{"compound": "TiTaNb2Co8", "space_group": "P-4m2, no. 115", "system": "W substituting for Nb, 1-in-4 replacement", "method": "MS0", "electronic density of states near the Fermi level (within about 0.4 eV) [states/eV per atom]": 0.870, "spin polarisation near the Fermi level [%]": 29.58, "maximum spin magnetic moment on a single atom [μ_B]": 1.267}
{"compound": "Mg2IrZn2", "space_group": "C2/c", "system": "Au substituting for Zn, 1 in 12", "method": "PET-MAD-S 1.6 (machine-learned potential)", "substitutional energy [eV]": -0.37}
{"compound": "AsP", "space_group": "P21/m, no. 11", "system": "Mg substituting for As, 1-in-16 replacement", "method": "optB88-vdW", "computed energy gap between occupied and unoccupied states [eV]": 0.000}
{"compound": "MgZn3S3Te", "space_group": "Pm", "system": "neutral S vacancy (site 3 of 3), 32-atom cell, from the pure elements", "method": "DFT-r2SCAN", "ΔEf [eV]": 4.07}
{"compound": "WPt6Ni", "space_group": "P4/mmm, no. 123", "system": "neutral interstitial H atom, periodic cell with 32 atoms", "method": "DFT-HSE06", "electronic density of states near the Fermi level (within about 0.4 eV) [states/eV per atom]": 0.423, "spin polarisation near the Fermi level [%]": -14.87, "total spin magnetic moment of the cell [μ_B]": 4.908, "maximum spin magnetic moment on a single atom [μ_B]": 1.024}
{"compound": "ScPd4Au3(100) surface", "space_group": "I4/mmm, no. 139", "system": "slab thickness = 6.1 Å", "method": "DFT-HSE06", "computed band gap [eV]": 0.00}
{"compound": "CaSnGeP2", "space_group": "R3m, no. 160", "method": "BEEF-vdW", "cell volume per atom [Å³ per atom]": 23.9}
{"compound": "Ta2RuN3", "space_group": "P-62m", "system": "(10-10) surface, 13.3 Å film", "method": "DFT-r2SCAN", "electronic density of states near the Fermi level (within about 0.2 eV) [states/eV per atom]": 0.550}
{"compound": "hcp Fe", "space_group": "P63/mmc", "system": "Sc substituting for Fe, 1 in 36", "method": "PET-OMat-S (machine-learned potential)", "remark": "doubtful: it relaxed to a cell whose proportions differ from the given one's by over 8%", "substitutional energy [eV]": 0.95}
{"compound": "HfPd2In", "system": "(110) thin film, approximately 10 Å thick, with Mg on the outermost In sites", "method": "DFT-r2SCAN", "electronic density of states near the Fermi level (within about 0.2 eV) [states/eV per atom]": 0.562}
{"compound": "Al4Si(001) surface", "space_group": "I4/m, no. 87", "system": "slab thickness = 14.1 Å", "method": "DFT-HSE06", "workfunction [eV]": 4.24}
{"compound": "TiPdNiAu", "space_group": "I-4m2, no. 119", "method": "DFT-HSE06", "electronic density of states near the Fermi level (within about 0.2 eV) [states/eV per atom]": 0.296, "⟨vF⟩ [10⁵ m/s]": 5.986}
{"compound": "RhPt2Ni2Al5", "space_group": "P4/mmm, no. 123", "method": "DFT-PBEsol", "electronic density of states near the Fermi level (within about 0.2 eV) [states/eV per atom]": 0.372}
{"compound": "Zr3Ru3Ge2Si", "space_group": "P-62m, no. 189", "method": "MACE-MPA-0 (machine-learned potential)", "B0 [GPa]": 205}
{"compound": "Hf2Cr3Ir", "space_group": "P63/mmc, no. 194", "system": "Ti substituting for Hf, 25% Ti substitution", "method": "DFT-HSE06", "electronic density of states near the Fermi level (within about 0.4 eV) [states/eV per atom]": 0.638}
{"compound": "RbCuC2", "space_group": "P42/mmc, no. 131", "system": "Sr substituting for Rb, 1-in-8 replacement", "method": "DFT-HSE06", "computed max. energy gap near EF [eV]": 2.910, "computed energy gap between occupied and unoccupied states [eV]": 0.000}